Calculated properties

Compound, Symmetry, Theory, Remark, "Mixing enthalpy (reference states: Ag and Fe, both in space group Fm-3m) [meV/atom]"
cubic Fe3Ag, "Pm-3m, cubic", PW91, doubtful: it includes the strain energy of another functional's geometry, 211.8